DFT results

Task: estimate the r²SCAN result for IrCuBa2O6 in No. 87.
Answer: calculated density 7.81 g cm⁻³, energy relative to the most stable decomposition products 12 meV per atom and cohesive energy 5.01 eV/atom

Q: What does r²SCAN give for Sr9Ni in R3m (no spin)?
A: The calculated density is 2.77 g cm⁻³, the cohesive energy is 2.06 eV/atom and the electronic DOS g(E_F) is 0.844 per eV per atom.